When the (001) surface of α-MgH2 in P42/mnm (4.5 Å film) is calculated with r2SCAN, the distance between the film's outermost nuclei is 3.170 Å and the shortest distance between two atoms is 1.822 Å.